Calculated properties

gaseous MoCpH(CO)2 (name: dicarbonyl(cyclopentadienyl)hydridomolybdenum) was studied in ωB97M-V//ωB97X-D3(BJ) (remark: a ground state's spin is unsure), where its Mo(4d) character of the hole left by vertical ionisation equals 75 %, its C(2p) character of the hole left by vertical ionisation equals 14 %, its O(2p) character of the hole left by vertical ionisation equals 9 % and its RMS radius of the vertically ionized orbital equals 1.7 Å.
gaseous Mo(NtBu)2(NH2) (name: amidobis(tert-butylimido)molybdenum) was studied in ωB97M-V//ωB97X-D3(BJ), where its Mo(4d) character of the hole left by vertical ionisation equals 59 %, its Mo(5s) character of the hole left by vertical ionisation equals 21 %, its N(2p) character of the hole left by vertical ionisation equals 14 %, its contribution from outside the free atoms' occupied shells to the orbital emptied by vertical ionisation equals 4 % and its RMS radius of the vertically ionized orbital equals 1.5 Å.